{"compound": "Al4N2AsSb", "space_group": "P-4m2", "method": "DFT (PBEsol)", "DOS within ~0.2 eV of E_F [states/eV per atom]": 0.283}
{"compound": "HgSnZn2Te4", "space_group": "C2/m", "method": "MS-PBEl", "DOS within ~0.2 eV of E_F [states/eV per atom]": 0.250}
{"compound": "CmSe2", "space_group": "P4/nmm", "method": "DFT (PBEsol)", "DOS within ~0.2 eV of E_F [states/eV per atom]": 0.193, "spin polarisation near the Fermi level [%]": -5.59, "largest single-site spin moment (m_max) [Bohr magnetons]": 6.655}
{"compound": "W3Co3Pt2", "space_group": "Pmm2", "method": "EV93", "DOS within ~0.2 eV of E_F [states/eV per atom]": 0.819, "spin polarisation near the Fermi level [%]": -32.70, "largest single-site spin moment (m_max) [Bohr magnetons]": 1.749}
{"compound": "Mn6FeInO2", "space_group": "Fm-3m", "system": "biaxially strained by -3.6% in the (001) plane", "method": "r2SCAN meta-GGA", "DOS within ~0.2 eV of E_F [states/eV per atom]": 0.467, "spin polarisation near the Fermi level [%]": -42.07, "largest single-site spin moment (m_max) [Bohr magnetons]": 3.716, "strain energy [meV atom⁻¹]": 14.87, "mean biaxial stress (tension positive) [GPa]": -5.348}
{"compound": "Ni3Cd", "space_group": "I4/mmm", "system": "keeping the Ni3Zn lattice", "method": "BEEF-vdW", "DOS within ~0.2 eV of E_F [states/eV per atom]": 0.947, "spin polarisation near the Fermi level [%]": -50.82, "largest single-site spin moment (m_max) [Bohr magnetons]": 0.311}
{"compound": "hexagonal Pd2Ge", "space_group": "P-62m", "method": "MS2", "DOS within ~0.2 eV of E_F [states/eV per atom]": 0.235}
{"compound": "Ni8Al", "space_group": "I4/mmm", "method": "MGGAC", "DOS within ~0.2 eV of E_F [states/eV per atom]": 0.817, "spin polarisation near the Fermi level [%]": -59.19, "largest single-site spin moment (m_max) [Bohr magnetons]": 0.588}
{"compound": "B2 MnNi", "method": "DFT (PBEsol)", "DOS within ~0.2 eV of E_F [states/eV per atom]": 0.766, "⟨v_F⟩ [10⁵ m/s]": 3.554, "spin polarisation near the Fermi level [%]": -64.39, "largest single-site spin moment (m_max) [Bohr magnetons]": 3.416}
{"compound": "Ba2ZnMg", "space_group": "Imm2", "system": "on the lattice of Ba2ZnAl", "method": "r²SCAN+SOC", "remark": "doubtful", "DOS within ~0.2 eV of E_F [states/eV per atom]": 0.940}
{"compound": "VMnIrRh", "space_group": "Pmmm", "system": "biaxially strained by +1.5% in the (001) plane", "method": "r2SCAN meta-GGA", "remark": "doubtful", "DOS within ~0.2 eV of E_F [states/eV per atom]": 0.961, "⟨v_F⟩ [10⁵ m/s]": 3.494, "spin polarisation near the Fermi level [%]": -24.99, "largest single-site spin moment (m_max) [Bohr magnetons]": 3.466, "orbital magnetic moment of the most magnetic element [Bohr magnetons]": 0.026, "strain energy [meV atom⁻¹]": 5.955}
{"compound": "NbW7", "space_group": "P4/mmm", "system": "at 12 GPa", "method": "r2SCAN meta-GGA", "DOS within ~0.2 eV of E_F [states/eV per atom]": 0.337}
{"compound": "W6PtRh", "space_group": "P4/mmm", "system": "at a pressure of 4.5 GPa", "method": "DFT-LDA", "DOS within ~0.2 eV of E_F [states/eV per atom]": 0.894}
{"compound": "Ti2TaV3C4", "space_group": "P-3m1", "system": "at a pressure of 12 GPa", "method": "HSE06 hybrid DFT", "DOS within ~0.2 eV of E_F [states/eV per atom]": 0.297, "spin polarisation near the Fermi level [%]": 13.05, "largest single-site spin moment (m_max) [Bohr magnetons]": 0.894}
{"compound": "Hf4BP3", "space_group": "Pm-3m", "method": "revTPSS", "DOS within ~0.2 eV of E_F [states/eV per atom]": 0.328}
{"compound": "Nb8Mn", "space_group": "I4/mmm", "method": "r²SCAN+rVV10", "DOS within ~0.2 eV of E_F [states/eV per atom]": 1.131}
{"compound": "Sr2NiAuAl4", "space_group": "Amm2", "method": "DFT (PBEsol)", "DOS within ~0.2 eV of E_F [states/eV per atom]": 0.469}
{"compound": "V7Ge", "space_group": "Pm-3", "method": "DFT (PBEsol)", "DOS within ~0.2 eV of E_F [states/eV per atom]": 0.925, "shear modulus (VRH average) [GPa]": 88.89, "modulus of elasticity (Hill average) [GPa]": 231.9, "C11 [GPa]": 312.9, "C12 [GPa]": 140.0, "C44 [GPa]": 90.57}
{"compound": "PuIr3B2", "space_group": "P6/mmm", "system": "biaxially strained by +2.4% in the (0001) plane", "method": "HSE06 hybrid DFT", "DOS within ~0.2 eV of E_F [states/eV per atom]": 0.248, "spin polarisation near the Fermi level [%]": 31.24, "largest single-site spin moment (m_max) [Bohr magnetons]": 5.015, "strain energy [meV atom⁻¹]": 24.47, "mean biaxial stress (tension positive) [GPa]": 11.89}
{"compound": "Ba2HfBiO6", "space_group": "P-1", "system": "biaxially strained by -0.8% in the (010) plane", "method": "r2SCAN meta-GGA", "DOS within ~0.2 eV of E_F [states/eV per atom]": 0.238, "strain energy [meV atom⁻¹]": 1.549, "mean biaxial stress (tension positive) [GPa]": -1.838}
{"compound": "SrPdNiGa5", "space_group": "Imm2", "system": "applied [100]–[001] shear of +6.75%", "method": "MGGAC", "DOS within ~0.2 eV of E_F [states/eV per atom]": 0.282}
{"compound": "Y8Au", "space_group": "P-62m", "method": "r2SCAN meta-GGA", "DOS within ~0.2 eV of E_F [states/eV per atom]": 1.019}
{"compound": "Al5N3PAs", "space_group": "R3m", "system": "at 15 GPa", "method": "DFT (PBEsol)", "DOS within ~0.2 eV of E_F [states/eV per atom]": 0.179}
{"compound": "Zr3S2Se2Te2", "space_group": "P3m1", "method": "DFT-LDA", "DOS within ~0.2 eV of E_F [states/eV per atom]": 0.480}